ZrV$_{3}$O$_{8}$ (Pc), temperature: 300 | Boltzmann equation in r2SCAN+U | mean phonon Γ/ω (r2SCAN+U, 300 K) 1.8 % | coherence fraction κ$_{C}$/κ$_{L}$ at room temperature (r2SCAN+U, BTE) 12.94 %
PbCuGe2O6 (P2_1/c), temperature: 300 | Boltzmann equation in r2SCAN+U | mean phonon Γ/ω (r2SCAN+U, 300 K) 3.3 % | coherence fraction κ$_{C}$/κ$_{L}$ at room temperature (r2SCAN+U, BTE) 27.40 %
Sr$_{3}$WO$_{6}$ (I4$_{1}$/a), temperature: 300 | Boltzmann equation in r2SCAN+U | mean phonon Γ/ω (r2SCAN+U, 300 K) 8.2 %
Pr2Cu2O5 (Pbam), temperature: 300 | Boltzmann equation in r2SCAN+U | mean phonon Γ/ω (r2SCAN+U, 300 K) 3.4 % | coherence fraction κ$_{C}$/κ$_{L}$ at room temperature (r2SCAN+U, BTE) 23.78 %
Mg$_{2}$NiO$_{3}$ (C2/m) | Boltzmann equation in r2SCAN+U | mean phonon Γ/ω (r2SCAN+U, 300 K) 1.0 %
Nd7Mn9O28 (Pm), temperature: 300 | Boltzmann equation in r2SCAN+U | mean phonon Γ/ω (r2SCAN+U, 300 K) 3.4 % | coherence fraction κ$_{C}$/κ$_{L}$ at room temperature (r2SCAN+U, BTE) 33.09 %
BaCu$_{3}$O$_{4}$ (Cmmm), temperature: 300 | Boltzmann equation in r2SCAN+U | mean phonon Γ/ω (r2SCAN+U, 300 K) 2.6 % | coherence fraction κ$_{C}$/κ$_{L}$ at room temperature (r2SCAN+U, BTE) 6.43 %
mullite-type BiMn$_{2}$O$_{5}$, temperature: 300 | Boltzmann equation in r2SCAN+U | mean phonon Γ/ω (r2SCAN+U, 300 K) 1.4 % | coherence fraction κ$_{C}$/κ$_{L}$ at room temperature (r2SCAN+U, BTE) 8.47 %
Sr$_{3}$LaAgMn$_{2}$O$_{9}$ (P321), temperature: 300 | Boltzmann equation in r2SCAN+U | mean phonon Γ/ω (r2SCAN+U, 300 K) 2.7 % | coherence fraction κ$_{C}$/κ$_{L}$ at room temperature (r2SCAN+U, BTE) 25.56 %
La$_{2}$MnHfO$_{6}$ (P2$_{1}$/c), temperature: 300 | Boltzmann equation in r2SCAN+U | mean phonon Γ/ω (r2SCAN+U, 300 K) 3.7 % | coherence fraction κ$_{C}$/κ$_{L}$ at room temperature (r2SCAN+U, BTE) 15.89 %
rhombohedral CuScO$_{2}$, temperature: 300 | Boltzmann equation in r2SCAN+U | mean phonon Γ/ω (r2SCAN+U, 300 K) 1.5 % | coherence fraction κ$_{C}$/κ$_{L}$ at room temperature (r2SCAN+U, BTE) 0.60 %
V2Si2O7 (P-31m), temperature: 300 | Boltzmann equation in r2SCAN+U | mean phonon Γ/ω (r2SCAN+U, 300 K) 0.7 % | coherence fraction κ$_{C}$/κ$_{L}$ at room temperature (r2SCAN+U, BTE) 0.74 %